When the junction of (110)-oriented bcc molybdenum and (111)-oriented fcc copper with 45.2 atoms of oxygen per nm² between them (from bottom to top, interface supercell of 11:14 surface cells, strain no more than 1.7%, close-packed rows 4° off those of the crystal before) is calculated with DFT-PBEsol (remark: the same calculation in r2SCAN missed its lab check; an idealized interface; a lower structure may exist), the work of separation at the weakest cut is 0.72 J m-2.
We ran DFT-PBEsol on the (11-20) twin in WC-type TaN (remark: not checked against measurements) and found that its work of separation is 6.02 J m-2.
We ran DFT-r2SCAN on the C54 TiSi₂(001)/B/C54 TiSi₂(001) stack with an interfacial B coverage of 6.8 atoms/nm² (written from lowest layer to highest, close-packed rows running in the same direction, cell with a shortest and c longest) (remark: this method missed its lab check; an idealized interface; the parted faces rebuild; a lower structure may exist) and found that its work of separation at the weakest cut is 3.19 J m-2.
We ran RPBE on the Σ25 (534)[11-2] symmetric tilt grain boundary in fcc Ir (remark: not checked against measurements) and found that its work of separation is 3.33 J m-2.
We ran DFT-PBEsol on 6.9 N atoms per nm² between two CsCl-type NiAl(110) crystals (stacking from bottom to top, close-packed rows parallel) (remark: the same calculation in r2SCAN missed its lab check; an idealized interface; a lower structure may exist) and found that its work of separation at the weakest cut is 2.85 J m-2.
We ran RPBE on the Σ57 [1-10] symmetric tilt grain boundary on the (558) plane of body-centred cubic W (remark: not checked against measurements) and found that its work of separation is 4.75 J m-2.
We ran DFT-r2SCAN on the Σ5 (210)[001] symmetric tilt grain boundary in bcc Mo (remark: not checked against measurements) and found that its work of separation is 4.60 J m-2.
When (22-43)/(22-43) symmetric tilt interface with common [1-100] axis between two grains of hcp Re is calculated with RPBE (remark: not checked against measurements; may depend on the cell's size), the work of separation is 5.10 J m-2.
We ran DFT-PBEsol on the Σ51 (551)[1-10] symmetric tilt grain boundary in rock-salt MgO (remark: not checked against measurements; a lower structure may exist) and found that its work of separation is 2.12 J m-2.
When hcp Ru(10-10) on both sides of 6.9 C atoms per nm² (stacking from bottom to top, close-packed rows parallel) is calculated with DFT-r2SCAN (remark: this method missed its lab check; an idealized interface; it has moments that may be an artifact), the work of separation at the weakest cut is 5.03 J m-2.
When the Σ57 (445)[1-10] symmetric tilt grain boundary in CsCl-type RuAl is calculated with DFT-PBEsol (remark: not checked against measurements), the work of separation is 4.39 J m-2.
When the Σ97 (5 5 12)[1-10] symmetric tilt grain boundary in bcc Ta is calculated with DFT-r2SCAN (remark: not checked against measurements; may depend on the cell's size), the work of separation is 4.99 J m-2.